Y$_{3}$SbAs$_{2}$ (01$\bar{1}$2) surface (space group P$\bar{3}$m1, #164); r²SCAN+rVV10; work function 4.05 eV
LaMgSi (111) surface (space group P4/nmm, #129); r2SCAN; work function 3.63 eV